formula & system & method & remark & result \\
\hline
amorphous SiO2 with 4.1 OH per nm² & reaction O-[C3H9Si]* + Ru(acac)3 → O-Ru(acac)2* + [C3H9Si]acac (Ru(acac)3 = tris(acetylacetonato)ruthenium) at a full inhibitor layer of (dimethylamino)trimethylsilane (bound by SiMe3(NMe2) + H* → SiC3H9* + C2H7N; 2.8 per nm²), less one molecule per cell,, 1.45 nm² cell & r2SCAN+rVV10 & not checked against measurements; a higher saddle may lie on the way; one patch of a glass that a learned potential made; the slab has a lower form & transition-state energy referenced to the reactants at infinite separation 2.56 eV \\
W(110) (clean surface) & reaction Hf(NMe2)4 → C8H23HfN4* + H* (by C-H scission; Hf(NMe2)4 = tetrakis(dimethylamido)hafnium) at a full inhibitor layer of trichloro(propyl)silane (bound by Si(nPr)Cl3 → SiC3H7* + 3 Cl*; 1.3 per nm²), 1.48 nm² of surface per supercell & optB88-vdW//r2SCAN+rVV10 & not checked against measurements; the inhibitors move aside, over an unknown barrier & transition-state energy referenced to the reactants at infinite separation -0.52 eV; activation barrier relative to the adsorbed state 0.92 eV; shift of the transition-state energy by the inhibitor, inhibited less uninhibited surface, each at its best site 2.40 eV; reaction energy before product desorption, relative to the separated reactants -0.97 eV \\
β-Si3N4(0001) with 6.0 × 10¹⁴ cm⁻² OH and 6.0 × 10¹⁴ cm⁻² NH & reaction O-[C3H9Si]* + Hf(NMe2)4 → O-Hf(NMe2)3* + [C3H9Si]NMe2 (Hf(NMe2)4 = tetrakis(dimethylamido)hafnium) at a full inhibitor layer of (dimethylamino)trimethylsilane (bound by SiMe3(NMe2) + H* → SiC3H9* + C2H7N; 2.0 per nm²), less one molecule per cell,, 1.50 nm² of surface per supercell & r2SCAN+rVV10 & not checked against measurements; an unconfirmed saddle; the slab has a lower form & transition-state energy referenced to the reactants at infinite separation 1.18 eV; activation barrier relative to the adsorbed state 2.55 eV \\
bare Ru(0001) & reaction Hf(NMe2)4 → Hf(NMe2)3* + NMe2* (Hf(NMe2)4 = tetrakis(dimethylamido)hafnium) at a full inhibitor layer of butylphosphonic acid (bound by BuPO3H2 → PC4H10O3* + ½ H2; 5.7 per nm²), less one molecule per cell,, 1.57 nm² cell & rev-vdW-DF2//r2SCAN+rVV10 & not checked against measurements; a surface atom is drawn up, over an unknown barrier; from a constrained structure, not a true saddle; the reference layer relaxed to a lower form & transition-state energy referenced to the reactants at infinite separation 6.29 eV; activation barrier relative to the adsorbed state 6.84 eV; shift of the transition-state energy by the inhibitor, inhibited less uninhibited surface, each at its best site 8.85 eV \\